Crystal	System	Method	Remark	Result
amorphous InGaZnO4	Ga atom (bonded to 4 O; 3.64 Å from the defect) at an O vacancy (charge 0; the missing O was bonded to 1 In and 3 Ga; nearest metals Ga at 1.8 Å, Ga at 2.3 Å, Ga at 2.3 Å, In at 2.4 Å and Ga at 3.6 Å)	HSE06 on r2SCAN geometries	such values missed their lab check; a learned potential made the glass; it may ionize in a larger cell	NQCC C_Q for Ga-71 20.7 MHz
amorphous 4:1:1 indium-gallium-zinc oxide	Ga atom (bonded to 5 O; to 6 O without the defect; 3.56 Å from the defect) at interstitial H (charge -1; as H on metal; nearest metals In at 1.8 Å, In at 2.5 Å, In at 2.9 Å, Zn at 3.3 Å and Zn at 3.5 Å)	r²SCAN	such values missed their lab check; a learned potential made the glass; usually not the lowest form at this charge; includes a lasting rearrangement of the glass	NQCC C_Q for Ga-71 -18.5 MHz; quadrupolar asymmetry parameter ηQ 0.63
amorphous Ga2O3 (a-Ga2O3)	Ga atom (neighbours O at 1.84, 1.91, 1.97 and 2.01 Å; H at 1.71 Å; nearest metal Ga at 2.85 Å; 1.71 Å from the defect) at an O vacancy holding two H (charge +2; as one H on metal and a hydroxyl; the missing O was bonded to 3 Ga; nearest metals Ga at 1.8 Å, Ga at 1.9 Å, Ga at 2.4 Å, Ga at 3.1 Å and Ga at 3.5 Å)	r²SCAN	such values missed their lab check; a learned potential made the glass; the sign means little, as η is near 1	NQCC C_Q for Ga-71 14.3 MHz; quadrupolar asymmetry parameter ηQ 0.95
amorphous 1:4:1 indium-gallium-zinc oxide	Ga atom (bonded to 4 O; to 5 O without the defect; 3.68 Å from the defect) at interstitial H (charge -1; as H on metal; nearest metals Ga at 1.6 Å, Ga at 2.9 Å, Ga at 3.1 Å, In at 3.2 Å and In at 3.2 Å)	r²SCAN	such values missed their lab check; a learned potential made the glass; usually not the lowest form at this charge; includes a lasting rearrangement of the glass; the sign means little, as η is near 1	NQCC C_Q for Ga-71 -20.7 MHz; quadrupolar asymmetry parameter ηQ 0.95